formula  space group  case  functional  remark  calculated band gap [eV]  observed
GeNi6Pt  P-6m2, No. 187  spin-restricted  DFT (PBEsol)  -  0.00  -
RbAlP  C2/m  +1.6% uniaxial strain along [010], other dimensions held  hybrid DFT (HSE06)  -  1.14  -
GaIn5P4Sb2  Cm, No. 8  -  MS1  doubtful: the gap is so narrow that the bands may be crossed or inverted  0.03  -
vanadium  Im-3m, No. 229  +1.5% [111] uniaxial strain  hybrid DFT (HSE06)  -  0.00  unstrained V (Im-3m): band gap = 0 eV (a metal, no gap)
HHgLiSe  R-3m, No. 166  -  hybrid DFT (HSE06)  -  1.81  -
Cd3HgSe8Zn4  R3m, No. 160  -  WC  -  0.26  -
NbO5Sb  P4/nmm, No. 129  -  hybrid DFT (HSE06)  -  4.00  -
Cu2Pd3  R-3m, No. 166  at the lattice parameters of Ni3Cu2  HISS  -  0.00  -
double perovskite La2LiO6Ta  -  +1.2% shear deformation between [100] and [010]  TM  -  3.97  -
Cu2KNaRb2Sb2  Pm, No. 6  at the lattice parameters of Rb2KNaCu2As2  hybrid DFT (HSE06)  -  1.64  -
Ca3Pb10Sr3  C2, No. 5  at the lattice parameters of Sr3Ca3Sn10  HSE12s  -  0.00  -
Ac2H2SeTe  P-3m1, No. 164  -  M06-SX  -  3.03  -